Simulation summary

nickel lead hydride (NiPbH6) in R-3m, rhombohedral, (10-10) plane strained biaxially by +2.4%
functional: TPSSh
calculated lowest direct band-gap energy E_dir: 3.030 eV

Mn2FeGe3 in Cmmm
functional: LDA
ΔHf: -0.18 eV atom⁻¹

lithium lanthanum tantalum oxide (LiLa2TaO6) in P2_1/c, monoclinic
functional: PBEsol
electron band mass: 2.16 m_e

LiSc4Ir2 in R-3m
functional: PBEsol
bulk modulus B0: 107 GPa

ordered CdGe0.5Si0.5N2 in I-42m, tetragonal
functional: LDA
directional harmonic mean hole mass ⟨1/mh*⟩⁻¹: 1.314 m_e

ScSb3Se4Te2 in Cm
functional: mTASK
directional harmonic mean hole mass ⟨1/mh*⟩⁻¹: 0.666 m_e

tantalum tungsten titanium selenide (Ta2WTiSe8) in P-6m2, hexagonal
functional: rev-vdW-DF2
ΔHf: -0.79 eV atom⁻¹

TaPt2Ni intermetallic in I-4m2, tetragonal
functional: r2SCAN
ΔHf: -0.63 eV atom⁻¹

potassium thallium calcium bromide (KTlCa2Br6) in R3, rhombohedral, at the lattice parameters of KTlPb2Br6
functional: SCAN
electron band mass: 0.80 m_e

layered perovskite Sr2TiO4, strained +4.5% in shear between [110] and [001]
functional: SOGGA11
E_strain: 5.505 meV per atom
shear stress: 2.735 GPa

Al2SSeTe in P1, triclinic
functional: r2SCAN50
optical transition energy (median): 8.880 eV

Y2GaAlN4 in C2/m
functional: r2SCAN
bulk modulus B0: 196 GPa

Ba2Ag2Te2Se in C2/m
functional: r2SCAN+D3(BJ)
directional harmonic mean hole mass ⟨1/mh*⟩⁻¹: 0.414 m_e

TaAl2 intermetallic in P6_422, hexagonal
functional: rev-vdW-DF2
remark: doubtful: it includes the strain energy of another functional's geometry
ΔHf: -0.04 eV atom⁻¹

Ru3IrCo3 intermetallic in R3m, rhombohedral
functional: MACE-MPA-0 (machine-learned potential)
remark: without LO-TO splitting
ω_max(Γ): 224 1/cm

yttrium scandium silicide (YScSi) in I4/mmm, tetragonal
functional: PBEsol+SOC
remark: doubtful: the average over energy may be far from the value at the Fermi level itself, and can even change the other way
DOS within ~0.2 eV of EF: 1.306 states/eV per atom

La2NiSn in Pnma
functional: r2SCAN
DOS within ~0.4 eV of EF: 0.701 states/eV per atom
polycrystalline shear modulus in the Voigt-Reuss-Hill approximation: 24.10 GPa
VRH Young's modulus: 62.93 GPa
VRH Poisson's ratio: 0.306
polycrystalline longitudinal sound velocity: 3.581 km s⁻¹
vt (polycrystal): 1.894 km s⁻¹

aluminum ruthenium molybdenum nitride (AlRu2MoN4) in P3m1, trigonal
functional: MACE-MPA-0 (machine-learned potential)
V/N: 9.6 Å³/atom

In2Si2S5O in Cm, monoclinic
functional: PBEsol
vt (polycrystal): 2.920 km s⁻¹
Debye temperature from elastic wave velocities: 356.4 K

Mg5ZnS4TeSe in Pm, monoclinic
functional: r2SCAN
V/N: 24.2 Å³/atom

Co2Ir2CuRu2 intermetallic in Pm, monoclinic
functional: PBEsol
ΔHf: 0.17 eV atom⁻¹

SrLaAgZn intermetallic in Pm, monoclinic
functional: HSE06
DOS within ~0.4 eV of EF: 0.745 states/eV per atom

Ti3Ru2Ir intermetallic in I4/mmm, tetragonal, (001) plane strained biaxially by -1.2%
functional: CHGNet 0.3.0 (machine-learned potential)
E_strain: 1.038 meV per atom
direction-averaged in-plane stress σip (positive for tension): -0.967 GPa

SrLi2Cu in Cmcm
functional: r2SCAN
mass density: 2.807 g/cm^3
average nearest-neighbor distance ⟨dNN⟩: 2.829 Å
unit cell dimension a: 4.284 Å
b lattice parameter: 11.13 Å
c lattice constant: 8.196 Å
Cu-site bond length averaged over the 6 nearest neighbours: 2.728 Å